DFT results

With HSE12s, we obtain for Ag substituting for Cu in La2CuIn7 [P4mm] (1 in 4) a density of states within about 0.4 eV of the Fermi level of 0.324 states/eV per atom.
With r2SCAN, we obtain for a tin substitutional on magnesium in MgZn₃Ga₂ [No. 71] (on 1 of 6 sublattice sites) a density of states within about 0.4 eV of the Fermi level of 0.278 states/eV per atom.